First-principles data

We ran DFT (r2SCAN) on an O atom (bonded to 2 In and 1 Ga; 2.79 Å from the defect) at an O vacancy holding one H (charge +1; as H on metal; the missing O was bonded to 1 In and 2 Ga; nearest metals Ga at 1.7 Å, Ga at 2.1 Å, In at 2.5 Å, Ga at 3.0 Å and Zn at 3.6 Å) in amorphous In-Ga-Zn oxide (In:Ga:Zn = 3:2:1) (remark: not checked against measurements; a learned potential made the glass; without the cell's charged background, about 0.2 eV higher per unit of positive charge; with the core hole its sign may differ) and found that its initial-state contribution to the O 1s binding energy shift from the average over O atoms in the defect-free film is -0.06 eV and its initial-state O 1s core-level binding energy shift relative to the same atom in the defect-free structure is -0.15 eV.

When an O atom (bonded to 2 In and 2 Zn; 3.34 Å from the defect) at an O vacancy (charge 0; the missing O was bonded to 2 In and 1 Zn; nearest metals Zn at 1.6 Å, In at 1.7 Å, In at 1.8 Å, In at 3.3 Å and Zn at 3.6 Å) in amorphous In-Zn oxide (In:Zn = 1:2) is calculated with DFT (r2SCAN) (remark: not checked against measurements; a learned potential made the glass; with the core hole its sign may differ), the initial-state contribution to the O 1s binding energy shift from the average over O atoms in the defect-free film is 0.26 eV and the initial-state O 1s core-level binding energy shift relative to the same atom in the defect-free structure is 0.16 eV.

When an O atom (bonded to 3 Ga; 2.71 Å from the defect) at interstitial H (charge -1; as H on metal; nearest metals Ga at 1.5 Å, Ga at 2.2 Å, Ga at 2.7 Å, Ga at 2.8 Å and Ga at 2.9 Å) in amorphous Ga2O3 (a-Ga2O3) is calculated with DFT (r2SCAN) (remark: not checked against measurements; a learned potential made the glass; usually not the lowest form at this charge; without the cell's charged background, about 0.2 eV higher per unit of positive charge; with the core hole its sign may differ), the initial-state contribution to the O 1s binding energy shift from the average over O atoms in the defect-free film is -0.61 eV and the initial-state O 1s core-level binding energy shift relative to the same atom in the defect-free structure is 0.16 eV.

We ran DFT (r2SCAN) on an O atom (bonded to 3 In and 1 Ga; 2.88 Å from the defect) at an O vacancy holding two H (charge 0; as two H on metals; the missing O was bonded to 3 In and 1 Zn; nearest metals In at 2.0 Å, In at 2.1 Å, Zn at 2.5 Å, In at 2.6 Å and Zn at 3.2 Å) in amorphous In-Ga-Zn oxide (In:Ga:Zn = 2:1:3) (remark: not checked against measurements; a learned potential made the glass; with the core hole its sign may differ) and found that its initial-state contribution to the O 1s binding energy shift from the average over O atoms in the defect-free film is -0.14 eV and its initial-state O 1s core-level binding energy shift relative to the same atom in the defect-free structure is -0.01 eV.

When an O atom (bonded to 1 In and 2 Zn; to 2 In and 2 Zn without the defect; 3.29 Å from the defect) at interstitial H (charge -1; as a hydroxyl; nearest metals Zn at 2.4 Å, Ga at 2.6 Å, Zn at 2.6 Å, Ga at 2.7 Å and Zn at 2.8 Å) in non-crystalline In–Ga–Zn oxide with [In]:[Ga]:[Zn] = 1:1:4 is calculated with DFT (r2SCAN) (remark: not checked against measurements; a learned potential made the glass; the structure isn't a minimum in HSE06; it may ionize in a larger cell; metals trap two of the electrons, and in HSE06 such forms are almost never as stable as charge +1; includes a lasting rearrangement of the glass; without the cell's charged background, about 0.2 eV higher per unit of positive charge; with the core hole its sign may differ), the initial-state contribution to the O 1s binding energy shift from the average over O atoms in the defect-free film is -0.03 eV and the initial-state O 1s core-level binding energy shift relative to the same atom in the defect-free structure is 0.32 eV.

We ran DFT (r2SCAN) on an O atom (neighbours Ga at 1.91 Å (which has 6 O), In at 2.06 Å (5 O), In at 2.12 Å (6 O)) in amorphous In-Ga-O with In:Ga = 2:1 (melt-quench model no. 5, without defects) (remark: not checked against measurements; a learned potential made the glass) and found that its initial-state contribution to the O 1s binding energy shift from the average over O atoms in the defect-free film is -0.53 eV.

We ran DFT (r2SCAN) on an O atom (bonded to 3 Ga; 2.79 Å from the defect) at an O vacancy holding two H (charge 0; as two H on metals; the missing O was bonded to 3 Ga; nearest metals Ga at 1.9 Å, Ga at 2.1 Å, Ga at 2.6 Å, Ga at 3.0 Å and Ga at 3.4 Å) in amorphous Ga-Zn oxide (Ga:Zn = 5:1) (remark: not checked against measurements; a learned potential made the glass; with the core hole its sign may differ) and found that its initial-state contribution to the O 1s binding energy shift from the average over O atoms in the defect-free film is -0.36 eV and its initial-state O 1s core-level binding energy shift relative to the same atom in the defect-free structure is -0.28 eV.

We ran DFT (r2SCAN) on an O atom (neighbours Zn at 1.86 Å (which has 4 O), In at 2.09 Å (5 O), In at 2.09 Å (6 O)) in amorphous In-Zn-O with In:Zn = 2:1 (melt-quench model no. 6, without defects) (remark: not checked against measurements; a learned potential made the glass) and found that its initial-state contribution to the O 1s binding energy shift from the average over O atoms in the defect-free film is -0.07 eV.

We ran DFT (r2SCAN) on an O atom (bonded to 3 Ga; 3.14 Å from the defect) at interstitial H (charge +1; as a hydroxyl; nearest metals Zn at 2.3 Å, Zn at 2.5 Å, Ga at 2.7 Å, Ga at 3.0 Å and In at 3.0 Å) in amorphous InGaZnO4 (cooled at 270 K/ps) (remark: not checked against measurements; a learned potential made the glass; without the cell's charged background, about 0.2 eV higher per unit of positive charge; with the core hole its sign may differ) and found that its initial-state contribution to the O 1s binding energy shift from the average over O atoms in the defect-free film is 0.86 eV and its initial-state O 1s core-level binding energy shift relative to the same atom in the defect-free structure is 0.34 eV.

We ran DFT (r2SCAN) on an O atom (of a hydroxyl; neighbours In at 2.14 Å (which has 5 O), In at 2.28 Å (5 O), In at 2.34 Å (6 O); H at 1.027 Å; 1.03 Å from the defect) at interstitial H (charge +1; as a hydroxyl; nearest metals In at 2.6 Å, In at 2.7 Å, In at 2.7 Å, In at 2.9 Å and In at 2.9 Å) in amorphous In2O3 (a-In2O3) (remark: not checked against measurements; a learned potential made the glass; without the cell's charged background, about 0.2 eV higher per unit of positive charge; with the core hole its sign may differ) and found that its initial-state contribution to the O 1s binding energy shift from the average over O atoms in the defect-free film is 0.63 eV and its initial-state O 1s core-level binding energy shift relative to the same atom in the defect-free structure is 0.99 eV.

When an O atom (bonded to 2 In and 1 Ga; 3.02 Å from the defect) at an O vacancy holding one H (charge -1; as H on metal; the missing O was bonded to 2 In, 1 Ga and 1 Zn; nearest metals Zn at 1.9 Å, In at 2.3 Å, In at 2.3 Å, Ga at 2.5 Å and In at 3.4 Å) in non-crystalline In–Ga–Zn oxide with [In]:[Ga]:[Zn] = 1:2:1 is calculated with DFT (r2SCAN) (remark: not checked against measurements; a learned potential made the glass; it may ionize in a larger cell; metals trap two of the electrons, and in HSE06 such forms are almost never as stable as charge +1; without the cell's charged background, about 0.2 eV higher per unit of positive charge; with the core hole its sign may differ), the initial-state contribution to the O 1s binding energy shift from the average over O atoms in the defect-free film is -0.52 eV and the initial-state O 1s core-level binding energy shift relative to the same atom in the defect-free structure is -0.26 eV.

When an O atom (bonded to 3 In and 1 Zn; 3.82 Å from the defect) at an O vacancy holding one H (charge -1; as H on metal; the missing O was bonded to 1 In and 3 Zn; nearest metals Zn at 1.9 Å, Zn at 2.0 Å, Zn at 2.1 Å, In at 2.2 Å and Zn at 3.1 Å) in amorphous In-Zn-O with In:Zn = 1:3 is calculated with DFT (r2SCAN) (remark: not checked against measurements; a learned potential made the glass; it may ionize in a larger cell; metals trap two of the electrons, and in HSE06 such forms are almost never as stable as charge +1; without the cell's charged background, about 0.2 eV higher per unit of positive charge; with the core hole its sign may differ), the initial-state contribution to the O 1s binding energy shift from the average over O atoms in the defect-free film is -0.56 eV and the initial-state O 1s core-level binding energy shift relative to the same atom in the defect-free structure is -0.19 eV.

When an O atom (neighbours Ga at 1.88 Å (which has 4 O), Ga at 1.93 Å (4 O), In at 2.31 Å (6 O); 2.22 Å from the defect) at an O vacancy (charge +2; the missing O was bonded to 1 Ga and 2 Zn; nearest metals Ga at 2.2 Å, Zn at 2.4 Å, Zn at 2.6 Å, Ga at 3.2 Å and Ga at 3.5 Å) in non-crystalline In–Ga–Zn oxide with [In]:[Ga]:[Zn] = 1:4:1 is calculated with DFT (r2SCAN) (remark: not checked against measurements; a learned potential made the glass; includes a lasting rearrangement of the glass; without the cell's charged background, about 0.2 eV higher per unit of positive charge; with the core hole its sign may differ), the initial-state contribution to the O 1s binding energy shift from the average over O atoms in the defect-free film is 0.17 eV and the initial-state O 1s core-level binding energy shift relative to the same atom in the defect-free structure is 0.86 eV.

When an O atom (bonded to 3 In; 4.00 Å from the defect) at interstitial H (charge -1; as H on metal; nearest metals Ga at 1.7 Å, In at 1.9 Å, Ga at 3.1 Å, Ga at 3.2 Å and In at 3.2 Å) in amorphous In-Ga oxide (In:Ga = 1:2) is calculated with DFT (r2SCAN) (remark: not checked against measurements; a learned potential made the glass; usually not the lowest form at this charge; includes a lasting rearrangement of the glass; without the cell's charged background, about 0.2 eV higher per unit of positive charge; with the core hole its sign may differ), the initial-state contribution to the O 1s binding energy shift from the average over O atoms in the defect-free film is -0.50 eV and the initial-state O 1s core-level binding energy shift relative to the same atom in the defect-free structure is -0.17 eV.

We ran DFT (r2SCAN) on an O atom (bonded to 4 In; 1.95 Å from the defect) at interstitial H (charge +1; as a hydroxyl; nearest metals In at 2.6 Å, In at 2.8 Å, In at 2.9 Å, In at 2.9 Å and In at 3.1 Å) in amorphous In-Zn-O with In:Zn = 5:1 (remark: not checked against measurements; a learned potential made the glass; without the cell's charged background, about 0.2 eV higher per unit of positive charge; with the core hole its sign may differ) and found that its initial-state contribution to the O 1s binding energy shift from the average over O atoms in the defect-free film is 0.07 eV and its initial-state O 1s core-level binding energy shift relative to the same atom in the defect-free structure is 0.05 eV.

When an O atom (bonded to 2 Ga and 1 Zn; 3.44 Å from the defect) at interstitial H (charge -1; as a hydroxyl; nearest metals Ga at 2.4 Å, Zn at 2.5 Å, Zn at 2.6 Å, Zn at 2.6 Å and Ga at 2.7 Å) in amorphous Ga-Zn-O with Ga:Zn = 2:1 is calculated with DFT (r2SCAN) (remark: not checked against measurements; a learned potential made the glass; metals trap two of the electrons; includes a lasting rearrangement of the glass; without the cell's charged background, about 0.2 eV higher per unit of positive charge; with the core hole its sign may differ), the initial-state contribution to the O 1s binding energy shift from the average over O atoms in the defect-free film is 0.04 eV and the initial-state O 1s core-level binding energy shift relative to the same atom in the defect-free structure is 0.25 eV.